Compound	Symmetry	Method	Result
Cs2 Mg1 P2 Zn1	#115	r2SCAN	density 4.119 g cm⁻³; average nearest-neighbor distance 2.888 Å; unit-cell edge length a 4.361 Å; cell length c 8.849 Å; average nearest-neighbor distance at the 4-coordinate Zn site 2.577 Å
Ni4 Pd1 Sr1	#187	r2SCAN	mean density of states in a window of roughly ±0.2 eV centred on EF 0.830 states/eV per atom; DOS spin polarization near EF -69.08 %; largest single-site spin moment (m_max) 0.653 Bohr magnetons